- corundum (aluminium oxide), (Mg_Al + C_O) complex, charge state 0, total spin 1/2, approximate point group C1: HSE06 net unpaired spin on all aluminum atoms combined 0.07 electrons, net unpaired spin on all carbon atoms combined 0.70 electrons, net unpaired spin on all magnesium atoms combined 0.03 electrons, net unpaired spin on all oxygen atoms combined 0.20 electrons
- initially bare tetragonal SrTiO3(001), TiO2-ended, after replacing 5.0 O per nm² by 2 Cl each, 1.21 nm² cell: r²SCAN+rVV10 (remark: a rebuilt layer, which a real surface needn't reach) ⟨q_Bader⟩ before modification, surface Sr sites taking up 1 added Cl 1.62 e, mean Bader charge of surface Sr bonded to 1 added Cl, after modification 1.62 e, average backbond length to O before the modification for surface Sr bound to 1 of the added Cl (intact backbonds only) 2.695 Å, mean Sr–O back-bond length after modification, intact back bonds of surface Sr bonded to 1 added Cl 2.774 Å
- amorphous Ga2O3, O atom (bonded to 3 Ga; 3.03 Å from the defect) at interstitial H (charge -1; as H on metal; nearest metals Ga at 1.6 Å, Ga at 1.8 Å, Ga at 3.3 Å, Ga at 3.3 Å and Ga at 3.4 Å): LAK on r²SCAN geometries (remark: such values missed their lab check; a learned potential made the glass; usually not the lowest form at this charge) ¹⁷O QCC (C_Q) 4.36 MHz
- rutile TiO2 (P42/mnm), Zn on Ti's site, charge -1, spin 1/2, about Cs symmetry, nucleus: O with 2 Ti at 2.09 Å and 1 Zn at 2.11 Å, with the most spin: HSE06 (remark: this charge is never the stable one) ¹⁷O isotropic hyperfine coupling constant -50.7 MHz, ¹⁷O dipolar hyperfine coupling T (A∥ = a_iso + 2T) -131 MHz, ¹⁷O quadrupole coupling constant -14.5 MHz, asymmetry of the EFG tensor 0.16, Voronoi spin population of the atom 0.895 electrons, Ns↑ − Ns↓ in the atom's PAW sphere 0.013 electrons
- α-gallium mononitride, Si_N center, uncharged, spin moment 1 μB per defect, 1e20 defects per cm³: HSE06 (partly with r²SCAN force constants) + T-matrix and Boltzmann transport (remark: the same calculation in r2SCAN missed its lab check; leaves out scattering by the defect's spin or reorientation; the change in the bonds probably reaches beyond the atoms calculated; from a small supercell, whose images affect the defect strongly) mode-averaged phonon-defect scattering rate at 1 THz with only the interatomic force constants (IFCs) perturbed 1.1 ns⁻¹, mode-averaged phonon-defect scattering rate at 1.5 THz with only the interatomic force constants (IFCs) perturbed 7.8 ns⁻¹, mode-averaged phonon-defect scattering rate at 2 THz with only the interatomic force constants (IFCs) perturbed 38 ns⁻¹, mode-averaged phonon-defect scattering rate at 3 THz with only the interatomic force constants (IFCs) perturbed 140 ns⁻¹, mode-averaged phonon-defect scattering rate at 4 THz with only the interatomic force constants (IFCs) perturbed 160 ns⁻¹, mode-averaged phonon-defect scattering rate at 6 THz with only the interatomic force constants (IFCs) perturbed 84 ns⁻¹
- CH2CHNCH2 on Al-terminated NiAl(100): RPBE//rev-vdW-DF2 (remark: the same calculation in rev-vdW-DF2 missed its lab check) adsorption energy ΔE_ads (exothermic negative) -2.40 eV, ΔE_form with CH4, NH3 and H2 gases as the energy reference 2.92 eV
- reaction 9 Cu(dmap)2(g) + 15 [AlH(CH3)2]2(g) → Cu9Al4(s) + 18 Al(dmap)(CH3)2(g) + 8 Al(CH3)3(g) + 15 H2(g), dmap: 1-dimethylamino-2-propoxide: ωB97M(2) with measured sublimation enthalpies and rev-vdW-DF2's formation energy of the solid (remark: the same calculation in ωB97M-V missed its lab check) heat of reaction at 298 K (ΔH) -36.47 eV
- C (Fd-3m), S on C's site next to interstitial H, in its lowest form at each charge: HSE06 formation energy relative to the unstrained crystal at -1.5% hydrostatic volume strain, charge +1, Fermi energy at the valence band edge 437 meV, formation energy relative to the unstrained crystal at +1.5% hydrostatic volume strain, charge +1, Fermi energy at the valence band edge -426 meV, E_f(ε) − E_f(0) for charge state q = +1 with EF at the VBM, biaxial strain ε = -2% in the (001) plane, most favorable orientation 1174 meV, E_f(ε) − E_f(0) for charge state q = +1 with EF at the VBM, biaxial strain ε = +2% in the (001) plane, most favorable orientation -743 meV, change in defect formation energy at -1% strain under uniaxial stress along [110] for charge state +1, most favorable orientation, Fermi level at the VBM 255 meV, change in defect formation energy at +1% strain under uniaxial stress along [110] for charge state +1, most favorable orientation, Fermi level at the VBM -237 meV
- hydrogen transfer from adsorbed BH2N(C(CH3)(NCH3))(CH3) to the Ru(10-11) surface leaving adsorbed BHN(C(CH3)(NCH3))(CH3): RPBE//rev-vdW-DF2 (remark: not checked against measurements; a lower, chelated state may have been missed) reaction energy relative to isolated adsorbed species, without coadsorbate interactions -0.37 eV
- a-MgSiO3, one N2 molecule, lowest-energy interstitial site of one cell, centre 2.5 Å from the nearest pristine host atom, shortest contact with the host N···Mg 2.44 Å: PBE0-D3(BJ) on r²SCAN+rVV10 geometries (remark: not checked against measurements; a learned potential made the glass; bonds of the glass change) E_sol (vs. free gas, < 0 if bound) 0.05 eV
- reaction H2* → 2 H* on Mo(110) precovered with 1.7 PhMe per nm², simulation cell of 1.75 nm² in the surface plane: harmonic transition-state theory on r²SCAN+rVV10//rev-vdW-DF2 (remark: the same calculation in rev-vdW-DF2 missed its lab check on clean surfaces' barriers; the search may have missed a lower arrangement of the layer) 200 °C forward rate constant, log10(k/s⁻¹) 13.0, 300 °C forward rate constant, log10(k/s⁻¹) 13.1, 400 °C forward rate constant, log10(k/s⁻¹) 13.1, log10 kb (s⁻¹ per site, unit coverages) at 300 °C 3.2, base-10 logarithm of the reaction probability per incident gas molecule at 300 °C, if not blocked by the layer 0.0
- layered hexagonal (held flat) GaN with Mg on 4.17% of the cation sites and Sn on 4.17% of the cation sites, stress-free, one quasi-random Ga44Mg2Sn2N48 cell: HSE06 on r²SCAN+rVV10 geometries (remark: this method missed its lab check) calculated electronic band gap (counting any defect levels) 2.51 eV
- In/Cl co-substituted rutile TiO2 (1 Ti-site In and 1 O-site Cl per 16 f.u.), lowest-energy arrangement identified, zero stress, space group Cm (No. 8), axes of the ideal rutile cell with a ≤ b: PBEsol (remark: the same calculation in r2SCAN+rVV10 missed its lab check; the rutile cell can't hold a distortion that may lower it; the cell is polar, so this may be a frozen ferroelectric's response; undoped rutile TiO2 comes out much too soft) soft phonon frequency for polarization along a 96 1/cm, soft phonon frequency for polarization along b 96 1/cm, c-axis soft-mode frequency 43 1/cm, soft-mode fraction of the ionic dielectric constant along a 0.23, fractional soft-mode contribution to ε_ion along b 0.25, Δε_soft/ε_ion along c 0.67
- amorphous InGaZnO_x (In/Ga/Zn molar ratio 5/1/3), Zn atom (bonded to 3 O and 1 H; to 4 O without the defect; 1.73 Å from the defect) at an O vacancy holding two H (charge 0; as two H on metals; the missing O was bonded to 2 In and 2 Zn; nearest metals In at 2.1 Å, Zn at 2.3 Å, In at 2.4 Å, Zn at 2.6 Å and Zn at 3.7 Å): HSE06 on r²SCAN geometries (remark: such values missed their lab check; a learned potential made the glass) ⁶⁷Zn NQCC (C_Q) -38.1 MHz
- amorphous InGaZnO_x (In/Ga/Zn molar ratio 2/1/1), Ga atom (bonded to 4 O; 3.77 Å from the defect) at an O vacancy holding two H (charge 0; as two H on metals; the missing O was bonded to 1 In, 2 Ga and 1 Zn; nearest metals Ga at 1.7 Å, Zn at 1.8 Å, In at 2.2 Å, Ga at 3.1 Å and In at 3.7 Å): r2SCAN (remark: not checked against measurements; a learned potential made the glass; with the core hole its sign may differ) Ga 1s BE shift (initial state only) vs. mean Ga BE of the defect-free film -0.09 eV, Ga 1s BE shift (initial state only, same atom, defective minus pristine) -0.26 eV
- pristine bixbyite In2O3(111), etch step SOCl2(g) → Cl (on 2 In) + SOCl (on 1 In and 1 O), with the surface's In-O parted (SOCl2 breaking its S-Cl bond), periodic slab with a lateral area of 1.78 nm²: rev-vdW-DF2//r²SCAN+rVV10 (remark: not checked against measurements) initial-state adsorption energy Ead (negative for binding) -0.89 eV, energy of the product state with respect to the non-interacting reactants -2.45 eV
- oxygen-vacancy–nitrogen complex near the interface of SiO2-capped polar Al0.25Ga0.75N, 1.0 Å into a-SiO2 from interface 1, where SiO2 meets the metal-polar (0001) face of Al0.25Ga0.75N: r2SCAN (remark: one site in one model; the same calculation in HSE06 missed its lab check) E(+2/+1) − EV, with EV of Al0.25Ga0.75N 0.08 eV, E(+1/0) − EV, with EV of Al0.25Ga0.75N 0.89 eV, E(0/-1) − EV, with EV of Al0.25Ga0.75N 2.13 eV
- zinc-blende GaAs (F-43m), As on Ga's site next to B on Ga's site, charge +1, spin 1/2, about Cs symmetry, nucleus: Ga with 4 As at 2.45 to 2.46 Å, 10.52 Å from the atom with the most spin: DD-PBE0 on HSE06 geometries (remark: the isotropic part lacks core polarization) ⁶⁹Ga isotropic hyperfine coupling 50.3 MHz, anisotropic part (A∥ − a_iso)/2 of the ⁶⁹Ga hyperfine interaction 1.99 MHz
- 4H-carborundum, (V_C + Ga_Si) complex, 4H, charge state 0, S = 1/2, hexagonal Si and quasi-cubic C sites, approximately Cs symmetry: PBEsol on HSE06 geometries net unpaired spin on all carbon atoms combined 0.29 electrons, net unpaired spin on all gallium atoms combined 0.02 electrons, net unpaired spin on all silicon atoms combined 0.69 electrons
- sinoite (disilicon dinitride oxide), vanadium replacing Si, charge -2, spin 3/2, about C1 symmetry, nucleus: Si with 1 O at 1.65 Å and 3 N at 1.65 to 1.76 Å, 2.99 Å from the atom with the most spin: r²SCAN on HSE06 geometries Voronoi spin population of the atom 0.021 electrons
- amorphous InGaO_x (In/Ga = 1/5), In atom (with a share of the trapped electrons; neighbours O at 2.12, 2.13, 2.13 and 2.51 Å; nearest metal Ga at 2.53 Å; 3.01 Å from the defect) at interstitial H (charge -1; as a hydroxyl; nearest metals Ga at 2.2 Å, Ga at 2.4 Å, In at 2.7 Å, In at 3.0 Å and Ga at 3.2 Å): HSE06 ΔSCF on r²SCAN geometries (remark: not checked against measurements; a learned potential made the glass; metals trap two of the electrons, and in HSE06 such forms are almost never as stable as charge +1; includes a lasting rearrangement of the glass; without the cell's charged background, about 0.2 eV higher per unit of positive charge) indium 3d core-level binding energy minus its mean value in the film without defects -0.10 eV
- Pca21-phase HfO2 with magnesium on 3.12% of its cation sites, 1.56% of its O sites vacant to compensate and a further 1.56% vacant without compensation, fully relaxed Hf31MgO62 supercell, one special quasi-random structure: HSE06 (remark: not checked against measurements) calculated electronic band gap (counting any defect levels) 2.74 eV
- RhAl (Pm-3m), Na migration by the vacancy mechanism, on Rh's site, paired with a vacancy of Rh, rich limits set by the pure elements or spontaneous vacancies, ignoring other compounds: PBEsol on r²SCAN geometries (remark: the same calculation in r2SCAN missed its lab check; an upper bound; diffusion in real samples may be far faster) Rh-rich activation energy for diffusion via equilibrium vacancies 5.30 eV, Al-rich activation energy for diffusion via equilibrium vacancies 3.37 eV
- interstitial-type O defect near the interface of a monoclinic HfO2(001) layer on non-crystalline SiO2, 5.2 Å into amorphous SiO2 from interface 2, bonded to 1 O + 2 Si at charge +1 and to 2 Si at charge -2: r2SCAN (remark: one site in one model; a metastable level in HSE06; the defect moves or rebonds away from this site; not converged with the cell's size; the same calculation in HSE06 missed its lab check) -1/-2 transition energy with respect to the valence-band top of monoclinic HfO2 1.14 eV